First-principles data

gas-phase reaction InMe2(NSi2H6) → InMe2 + NSi2H6, NSi2H6: disilylamido by a collision-limit estimate on r2SCAN-D4//PBE0-D3(BJ) (remark: not checked against measurements) → log10 of an upper bound on the high-pressure rate constant in s⁻¹ (200 °C) -16.9, log10 of an upper bound on the high-pressure rate constant in s⁻¹ (300 °C) -10.5, log10 of an upper bound on the high-pressure rate constant in s⁻¹ (400 °C) -6.0